At the DD-PBE0 on HSE06 geometries level, the germanium–oxygen complex (Ge_La–Oᵢ) in hexagonal La₂O₃ (P3̄m1) (charge 0, spin 1/2, about C1 symmetry, nucleus: La with 7 O at 2.36 to 2.72 Å, 2.49 Å from the atom with the most spin) (remark: this charge is never the stable one) shows a ∫(ρ↑ − ρ↓) dV over the atom's Voronoi cell of 0.017 electrons.
According to PBEsol on HSE06 geometries, the carbon–lanthanum complex (C_O–La_Hf) in baddeleyite-type HfO₂ (charge -2, spin 1/2, on the O site with 4 Hf at a mean 2.20 Å, about C1 symmetry, nucleus: Hf with 6 O at 2.05 to 2.34 Å and 1 C at 2.15 Å, 2.15 Å from the atom with the most spin) has a ∫(ρ↑ − ρ↓) dV over the atom's Voronoi cell of 0.022 electrons.
According to DD-PBE0 on HSE06 geometries, the fluorine–scandium complex (F_C–Sc_Si) in 4H-SiC (P6₃mc) (4H polytype, charge -1, spin 1/2, on the hexagonal site of Si and the quasi-cubic site of C, about Cs symmetry, nucleus: Si with 4 C at 1.88 to 1.90 Å, 5.18 Å from the atom with the most spin, mean of 2 alike) has a ∫(ρ↑ − ρ↓) dV over the atom's Voronoi cell of 0.021 electrons.
At the DD-PBE0 on HSE06 geometries level, osmium incorporated on the zirconium sublattice (Os_Zr) in baddeleyite (ZrO₂) (charge +2, spin 1, about C1 symmetry, nucleus: Os with 7 O at 1.88 to 2.10 Å, part of the defect and with the most spin) shows a ∫(ρ↑ − ρ↓) dV over the atom's Voronoi cell of 1.329 electrons.
At the hybrid DFT (HSE06) level, the gold–selenium complex (Au_Si–Se_Si) in Si (charge 0, spin 1/2, about Cs symmetry, nucleus: Si with 3 Si at 2.32 to 2.36 Å and 1 Au at 2.37 Å, 2.37 Å from the atom with the most spin, mean of 2 alike) (remark: sensitive to the k-mesh) shows a ∫(ρ↑ − ρ↓) dV over the atom's Voronoi cell of 0.188 electrons, a Ns↑ − Ns↓ in the atom's PAW sphere of 0.013 electrons, a p contribution to the site's PAW-sphere spin magnetisation of 0.069 electrons and a d-projected spin magnetization within the atom's PAW sphere of 0.001 electrons.
According to PBEsol on HSE06 geometries, the gallium–tantalum complex (Ga_Hf–Ta_Hf) in ordered Hf₀.₅Zr₀.₅O₂ (Pc) (polar orthorhombic phase, Hf and Zr in alternate (001) planes, charge -1, spin 1/2, about C1 symmetry, nucleus: Zr with 7 O at 2.08 to 2.29 Å, 3.39 Å from the atom with the most spin) has a ∫(ρ↑ − ρ↓) dV over the atom's Voronoi cell of 0.026 electrons.